Computed values

Formula; Symmetry; Theory; States at the Fermi level [per eV per atom]
La-Pd-Pt compound LaPdPt2; R-3m, No. 166; r2SCAN meta-GGA; 0.64
Y2MnRh3Ge4 (yttrium manganese rhodium germanide); P-4m2, No. 115; r2SCAN meta-GGA; 0.50
Ag-Au-Zn-Ga compound Ag2AuZnGa; P2_1/m, No. 11; r2SCAN meta-GGA; 0.27
La3Si5 (lanthanum silicide); Cmcm, No. 63; r2SCAN meta-GGA; 0.54
La-Ir-Sn compound La3IrSn2; Pnma, No. 62; r2SCAN meta-GGA; 0.20
Y4PtInGe4 (yttrium platinum indium germanide); C2/m, No. 12; r2SCAN meta-GGA; 0.39
CaPdZn2Ga; Imm2; r2SCAN meta-GGA; 0.41
Rh-Pt-Zn-Ga compound Rh4PtZn2Ga; P4/mmm, No. 123; r2SCAN meta-GGA; 0.90
PrNiB4 (praseodymium nickel boride); I4/mmm, No. 139; r2SCAN meta-GGA; 0.31
CaMg2Rh3O8; R3m; r2SCAN meta-GGA; 0.087
Ba-La-Ru compound BaLa3Ru; Amm2, No. 38; r2SCAN meta-GGA; 0.78
Pd-Pt-Be compound PdPt2Be3; P-3m1, No. 164; r2SCAN meta-GGA; 0.41
Na-Hg compound Na3Hg2; P4_2/mnm, No. 136; r2SCAN meta-GGA; 0.43
URuGa; P-62m; r2SCAN meta-GGA; 0.94
Sr2Rh3As4 (strontium rhodium arsenide); P4mm, No. 99; r2SCAN meta-GGA; 0.45
Sr-Ag-In compound Sr2Ag2In; C2/m, No. 12; r2SCAN meta-GGA; 0.65